First-principles data

HSE06 run on TaAuNi2 in I4/mmm, No. 139 finished: theoretical band gap = 0.00 eV
r2SCAN run on Pb6HgSe3Te4 in R3m, No. 160 finished: formation energy = -0.35 eV per atom
r2SCAN run on Ta2Nb3VAsP5 in Cm, No. 8 finished: formation energy = -0.97 eV per atom
HSE06 run on Ga5P2AsSb2 in I-4m2, No. 119 finished: volume = 24.1 Å³ per atom
PBEsol run on BaCuAl2 in R-3m, on the lattice of BaPtAl2 finished: resistivity from phonons at 300 K (in the basal plane) = 28.53 μΩ cm, resistivity from phonons at 300 K (along c) = 78.62 μΩ cm, electron-phonon coupling constant λ = 0.716, electrons' mean free path at 300 K = 4.884 nm
HSE06 run on W2Ti2Ge3Si5 in P4mm, No. 99 finished: formation energy = -0.25 eV per atom
r2SCAN run on W3S8O in Cmmm, No. 65, at 2 GPa (remark: without LO-TO splitting) finished: highest zone-center phonon = 531 cm⁻¹
vdW-DF2 run on IrNiCuAl3 in P4mm, No. 99 finished: elastic constant C33 = 175.3 GPa, elastic constant C44 = 86.03 GPa, Poisson's ratio (Hill average) = 0.311, longitudinal speed of sound in a polycrystal = 5.225 km/s, transverse speed of sound in a polycrystal = 2.737 km/s, elastic Debye temperature = 380.3 K
MS1 run on LaYTl2S4 in P2/m, No. 10, +2.4% biaxial strain in the (001) plane finished: theoretical band gap = 2.05 eV
Stillinger-Weber (force field) run on ordered HgS0.75Te0.25 in Cm, No. 8 finished: volume = 27.0 Å³ per atom
r2SCAN run on Hf3Cu2 in I4/mmm, No. 139, at 4 GPa finished: density of states within about 0.2 eV of the Fermi level = 0.662 states/eV per atom
PET-OMat-S (machine-learned potential) run on Ba2Ag5LaSe5S in Cm, No. 8, +1% biaxial strain in the (010) plane finished: energy relative to the unstrained cell = 1.227 meV/atom, mean in-plane stress, positive in tension = 0.729 GPa